Relaxed structures from a DFT study of SiH4 adsorbed on Mo(321) precovered with 5.4 Si per nm²

They can include metastable forms and reference structures, such as a clean host or a free molecule. Learned potentials proposed many of the starting structures, and made any amorphous part.

A slab (H4Mo66Si7), relaxed in rev-vdW-DF2 with the first 30 atoms held:
77
Lattice="9.9571 0 0 -1.9914 11.1768 0 0 0 25" pbc="T T F"
Mo 0 0 6
Mo 7.966 1.863 6
Mo 5.974 3.726 6
Mo 3.983 5.588 6
Mo 1.991 7.451 6
Mo 0 9.314 6
Mo 2.987 0.532 6.841
Mo 0.996 2.395 6.841
Mo 8.961 4.258 6.841
Mo 6.97 6.121 6.841
Mo 4.978 7.983 6.841
Mo 2.987 9.846 6.841
Mo 5.974 1.065 7.683
Mo 3.983 2.927 7.683
Mo 1.991 4.79 7.683
Mo 0 6.653 7.683
Mo 7.966 8.516 7.683
Mo 5.974 10.379 7.683
Mo 8.961 1.597 8.525
Mo 6.97 3.46 8.525
Mo 4.978 5.322 8.525
Mo 2.987 7.185 8.525
Mo 0.996 9.048 8.525
Mo -0.996 10.911 8.525
Mo 3.983 0.266 9.366
Mo 1.991 2.129 9.366
Mo 0 3.992 9.366
Mo 7.966 5.854 9.366
Mo 5.974 7.717 9.366
Mo 3.983 9.58 9.366
Mo 6.971 0.798 10.184
Mo 4.975 2.656 10.182
Mo 2.984 4.52 10.181
Mo 0.997 6.388 10.186
Mo -0.992 8.255 10.186
Mo 6.975 10.115 10.186
Mo 0.063 1.326 11.075
Mo 8.02 3.187 11.072
Mo 6.026 5.048 11.07
Mo 4.04 6.918 11.073
Mo 2.049 8.78 11.079
Mo 0.062 10.641 11.082
Mo 3.017 1.839 11.942
Mo 1.018 3.706 11.916
Mo -0.977 5.556 11.887
Mo 7.008 7.413 11.92
Mo 5.023 9.275 11.914
Mo 3.025 11.135 11.92
Mo 7.941 0.542 12.649
Mo 3.966 4.282 12.637
Mo 1.984 6.122 12.646
Mo 5.942 2.408 12.65
Mo -0.016 7.976 12.665
Mo 7.949 9.857 12.659
Mo 1.015 1.028 13.624
Mo 8.969 2.886 13.598
Mo 7.001 4.76 13.602
Mo 5.033 6.629 13.619
Mo 3.03 8.492 13.631
Mo 1.03 10.351 13.638
Mo 4.072 1.611 14.322
Mo 8.03 7.226 14.327
Mo 6.051 9.067 14.309
Mo 4.062 10.926 14.306
Mo 2.069 3.481 14.404
Mo 0.019 5.356 14.374
Si 8.841 0.323 15.004
Si 6.842 2.189 15.004
Si 4.872 4.056 14.984
Si 2.93 5.904 14.97
Si 0.936 7.746 14.996
Si -1.1 9.645 15.011
H -0.636 5.232 16.081
H 1.803 2.919 16.163
Si 0.512 3.961 16.488
H -0.433 2.944 17.038
H 1.106 4.683 17.657

A slab (H4Mo66Si7), relaxed in rev-vdW-DF2 with the first 30 atoms held:
77
Lattice="9.9571 0 0 -1.9914 11.1768 0 0 0 25" pbc="T T F"
Mo 0 0 6
Mo 7.966 1.863 6
Mo 5.974 3.726 6
Mo 3.983 5.588 6
Mo 1.991 7.451 6
Mo 0 9.314 6
Mo 2.987 0.532 6.841
Mo 0.996 2.395 6.841
Mo 8.961 4.258 6.841
Mo 6.97 6.121 6.841
Mo 4.978 7.983 6.841
Mo 2.987 9.846 6.841
Mo 5.974 1.065 7.683
Mo 3.983 2.927 7.683
Mo 1.991 4.79 7.683
Mo 0 6.653 7.683
Mo 7.966 8.516 7.683
Mo 5.974 10.379 7.683
Mo 8.961 1.597 8.525
Mo 6.97 3.46 8.525
Mo 4.978 5.322 8.525
Mo 2.987 7.185 8.525
Mo 0.996 9.048 8.525
Mo -0.996 10.911 8.525
Mo 3.983 0.266 9.366
Mo 1.991 2.129 9.366
Mo 0 3.992 9.366
Mo 7.966 5.854 9.366
Mo 5.974 7.717 9.366
Mo 3.983 9.58 9.366
Mo 6.968 0.795 10.183
Mo 4.975 2.655 10.183
Mo 2.989 4.523 10.185
Mo 1 6.39 10.186
Mo -0.993 8.252 10.182
Mo 6.971 10.115 10.184
Mo 0.054 1.326 11.074
Mo 8.017 3.183 11.069
Mo 6.03 5.052 11.074
Mo 4.039 6.917 11.078
Mo 2.051 8.778 11.079
Mo 0.062 10.644 11.078
Mo 3.014 1.838 11.919
Mo 1.014 3.693 11.896
Mo -0.958 5.548 11.919
Mo 7.011 7.414 11.912
Mo 5.015 9.268 11.916
Mo 3.02 11.148 11.939
Mo 5.963 2.422 12.644
Mo 3.965 4.256 12.645
Mo -0.023 7.994 12.646
Mo 7.937 0.547 12.656
Mo 1.97 6.119 12.658
Mo 7.936 9.856 12.65
Mo 1.022 1.011 13.604
Mo 8.986 2.894 13.633
Mo 7.016 4.775 13.614
Mo 5.007 6.622 13.631
Mo 3.013 8.484 13.639
Mo 1.018 10.332 13.622
Mo 0.074 5.38 14.33
Mo 8.042 7.204 14.306
Mo 6.04 9.057 14.304
Mo 4.068 10.92 14.31
Mo 4.057 1.61 14.395
Mo 2.055 3.462 14.407
Si 8.837 0.306 15.002
Si 6.846 2.178 14.994
Si 4.915 4.037 14.972
Si 2.901 5.868 14.995
Si 0.869 7.797 15.004
Si -1.121 9.636 15.001
H 0.223 3.612 15.113
H 3.738 1.094 16.212
Si 2.439 2.03 16.498
H 1.52 0.985 17.052
H 2.944 2.806 17.681
